Calculated properties

r2SCAN+rVV10 gives the band of the symmetric Si-H stretch of SiH3 bonded to Ge (2 modes per cell) at the reacting site after the step Si2H6(g) → SiH3* + SiH3* (at two bonded surface atoms (bare Ge and bare Ge)) on otherwise H-covered Si(110) (1.3 nm² cell) (remark: the product may have lower forms) a harmonic vibrational frequency (intensity-weighted average) of 2193 1/cm, an anharmonic frequency (Morse estimate) of 2115 1/cm and a vibrational wavenumber in the harmonic approximation with hydrogen exchanged for deuterium of 1563 1/cm. HSE06-D3(BJ) gives the band of the bend of NH bonded to Al and Hf (the lower in wavenumber of 2 such; one mode per cell) at the reacting site after the step N-H* + HfCl4 → N-HfCl3* + HCl on AlN(10-10) passivated with one NH2 group on every outermost Al and one H atom on every outermost N (0.9 nm² cell) (remark: the product may have lower forms) a harmonic normal-mode frequency of 772 1/cm. rev-vdW-DF2 gives the band of the skeletal bend at C bonded to C and three F (mixed with the skeletal bend at C bonded to C and two O; antisymmetric C-F stretch of CF bonded to C and two F; the 2nd highest in wavenumber of 4 such; one mode per cell) at the reacting site after the step OH* + CF3COOH → O2CCF3* + H2O on hydroxylated m-HfO2(-111) with 2.3 terminal and 2.3 bridging OH groups per nm² (1.3 nm² cell) (remark: such values missed their lab check in r2SCAN+rVV10; the product may have lower forms) a harmonic normal-mode frequency of 594 1/cm. r2SCAN+rVV10 gives a gain peak (mostly the bend of OH bonded to Hf and Si) in the infrared difference spectrum (after less before, reacting groups only, field normal to the surface, 20 cm-1 line width) of the step O-HfCl3* + N2H4 → O-HfCl2(NHNH2)* + HCl (earlier: HfCl4 binds at O-H and loses Cl as HCl) on (101) surface of α-cristobalite SiO2 with 4.9 Q³ silanols/nm² (1.6 nm² cell) (remark: such values missed their lab check in r2SCAN+rVV10; the product may have lower forms) a harmonic normal-mode frequency of 1061 1/cm. PBEsol at r2SCAN's lattice predicts that O_i in GaN (charge 0, Cs symmetry, local vibrational mode: the highest of 3, mainly a stretch of N-O) has a mode frequency (harmonic) of 1017 1/cm. PBEsol at r2SCAN's lattice predicts that an O_C-C_Si pair in 4H-SiC (4H polytype, charge +2, Cs symmetry, local vibrational mode: the highest of 2) has a mode frequency (harmonic) of 1032 1/cm. PBEsol at r2SCAN's lattice gives C on Si's site next to Ti on Si's site in beta-Si3N4 (P63/m) (charge -2, C1 symmetry, local vibrational mode: the highest of 2 found about its light atoms, mainly a stretch of N-C) (remark: the ground state's spin is unsure; the defect has a further local mode, which wasn't calculated; further local modes may be missing) a mode frequency (harmonic) of 1208 1/cm. r2SCAN+rVV10 gives the band of the antisymmetric deformation of CH3 bonded to Si (6 modes per cell) at the reacting site after the step O-H* + SiMe3(NMe2) → O-SiMe3* + HNMe2 on Ge(100)-(2×1), with one OH and one H on each dimer, and every OH on the same side of the row (1.3 nm² cell) (remark: the product may have lower forms) a harmonic vibrational frequency (intensity-weighted average) of 1439 1/cm and a vibrational wavenumber in the harmonic approximation with hydrogen exchanged for deuterium of 1039 1/cm.